compound & symmetry & case & method & remark & result \\
\hline
alpha-elemental tin & - & point defect Ni$_{\mathrm{Sn}}$, substituted fraction x = 1/32 & LDA & - & density of states within about 0.4 eV of the Fermi level 0.261 states/eV per atom \\
Sn$_{5}$Te$_{6}$ & C2/m, no. 12 & (110) surface, thickness t = 18.6 Å & PBEsol & - & work function 4.6 eV \\
CdGa$_{2}$GeO$_{6}$ & C2/c, no. 15 & (001) surface, thickness t = 10.5 Å & r2SCAN & - & electron affinity 5.2 eV \\
Ta$_{3}$VCr$_{7}$Al & P3m1, no. 156 & point defect Va$_{\mathrm{Ta}}^{0}$ (next to 1 Al, 12 Cr and 3 Ta), relative to the pure elements, supercell of 36 atoms & GAM & doubtful: it includes the strain energy of another functional's geometry & formation energy 7.4 eV \\
L12 NbRu$_{3}$ & - & point defect W$_{\mathrm{Nb}}$, substituted fraction x = 1/8 & r2SCAN+rVV10 & - & density of states within about 0.4 eV of the Fermi level 1.007 states/eV per atom \\
Sc$_{2}$NiAl$_{4}$Ge$_{2}$ & I4/mmm, no. 139 & (101) surface, thickness t = 7.8 Å & HSE06 & - & work function 4.2 eV \\
Sr2Rh4AgSn3 & P-4m2 & - & PBEsol & - & density of states within about 0.4 eV of the Fermi level 0.458 states/eV per atom \\
ScFe$_{4}$Ga & F-43m, no. 216 & point defect Va$_{\mathrm{Fe}}^{0}$, 24 atoms per supercell & PBEsol & - & density of states within about 0.4 eV of the Fermi level 0.944 states/eV per atom; spin polarisation near the Fermi level -13.85 %; net spin moment of the cell 22.45 μB; largest spin moment on one atom 1.728 μB \\